Mo2 S1 Se2 Te3 W1 (Cm), (001) biaxial strain, ε∥ = +3%, ε⊥ = 0 by rVV10 (remark: without LO-TO splitting) -> top zone-centre optical mode 337 cm^-1
Mg6 S5 Te1 (P31m) by PBEsol -> double refraction (ne − no) 0.042
Au1 Ge1 In1 O4 (I-4) by PBEsol (remark: doubtful) -> unit-cell parameter c 6.396 Å
Al4 As4 In1 Sb1 (Imm2), (001) biaxial strain, ε∥ = +1.5%, ε⊥ = 0 by r²SCAN (remark: doubtful) -> static dielectric constant 11.8